{"formula": "antifluorite lithium telluride", "xc": "GW (G₀W₀@PBEsol)", "computed Eg [eV]": 3.65}